First-principles data

formula & system & theory & remark & result \\
\hline
freestanding Hf0.5Zr0.5O2 membrane with (011) faces and 8 cation layers, derived from the monoclinic P21/c polymorph & clean slab, Hf planes alternating with Zr planes, in-plane lattice optimized, areas referred to the as-cut slab & r2SCAN on r2SCAN+rVV10 geometries & not checked against measurements & surface energy σ (mean of both faces) 1.64 J m-2; energy difference E − Em (m: bulk monoclinic P21/c phase) 482.3 meV per cation; absolute electrostatic potential energy difference between the vacuum regions on either side of the slab 0.01 eV \\
unsupported (010) nanosheet comprising 12 cationic layers of orthorhombic Pca21-HfO2 & polar c axis, bare surfaces & r2SCAN+rVV10 & not checked against measurements & surface energy σ (mean of both faces) 2.33 J m-2; energy difference E − Em (m: bulk monoclinic P21/c phase) 363.8 meV per cation; total energy of the corresponding bulk phase relative to the bulk m-phase (P21/c) 44.8 meV per cation; absolute electrostatic potential energy difference between the vacuum regions on either side of the slab 0.00 eV \\
unsupported (100) nanosheet comprising 6 cationic layers of orthorhombic Pca21-ZrO2 & polar axis ∥ c, double-sided NH3 adsorption at 1 per 26 Å² per face & r2SCAN+rVV10 & not checked against measurements & surface energy σ (mean of both faces, relative to the crystal and free NH3 at 0 K) 0.98 J m-2; E − E_ref (ref.: bulk monoclinic P21/c with isolated NH3 at 0 K) 296.5 meV per cation; total energy of the corresponding bulk phase relative to the bulk m-phase (P21/c) 34.8 meV per cation; average adsorption energy E_ads per NH3 molecule, referenced to the clean slab (negative if favourable) -1.267 eV \\
free-standing α-PbO2-type (Pbcn) TiO2(100) slab with 8 cation layers & Miller indices referred to a 4.5 × 5.5 × 4.9 Å cell, clean surface & PBEsol on r2SCAN+rVV10 geometries & not checked against measurements & surface energy σ (mean of both faces) 1.30 J m-2; absolute electrostatic potential energy difference between the vacuum regions on either side of the slab 0.01 eV \\